| Crystal | Space group | Theory | Remark | ΔE$_f$ [eV/atom] | experimental value |
|---|---|---|---|---|---|
| W2Se3Te | Pmn21 | PBE+D3(BJ) | - | -0.42 | - |
| α-quartz SiO$_2$ | - | DFT (PBEsol) | doubtful: it includes the strain energy of another functional's geometry | -2.89 | formation enthalpy = -910.86 kJ/mol (trigonal, 298 K) |
| Sr$_3$InNbO$_7$ | I4mm | DFT (PBE) | doubtful: it includes the strain energy of another functional's geometry | -2.62 | - |
| Ta$_2$Re$_2$S$_7$Se | P3m1 | DFT (PBE) | doubtful: it includes the strain energy of another functional's geometry | -0.67 | - |
| SnGeSe$_4$ | C2 | r2SCAN meta-GGA | doubtful: it includes the strain energy of another functional's geometry | -0.26 | - |
| BiVO$_4$ | Cmmm | DFT (PBEsol) | - | -1.73 | - |
| MnFeNi2 | P4/mmm | r2SCAN meta-GGA | doubtful: it includes the strain energy of another functional's geometry | -0.05 | - |
| MnCoS | P-43m | SevenNet-l3i5 (machine-learned potential) | - | -0.02 | - |
| Zn$_5$SeTe$_4$ | R3m | PBE+D3 | - | -0.35 | - |
| InGaAl4N6 | Cm | DFT (PBEsol) | - | -1.07 | - |
| Al$_4$P$_2$AsSb | R3m | MACE-MPA-0 (machine-learned potential) | - | -0.43 | - |
| PtAg | Pm-3m | DFT (PBE) | doubtful: it includes the strain energy of another functional's geometry | 0.19 | - |
| Ba3Hf2ZrO9 | P-3m1 | DFT (PBEsol) | - | -3.40 | - |
| TaAs$_2$ | I4/mmm | PBE+D3(BJ) | - | -0.33 | - |
| orthorhombic CsPbBr$_3$ | Pnma | r2SCAN meta-GGA | doubtful: it includes the strain energy of another functional's geometry | -1.61 | - |
| NaGe$_2$ | P-3m1 | PET-OMAD-S (machine-learned potential) | - | -0.06 | - |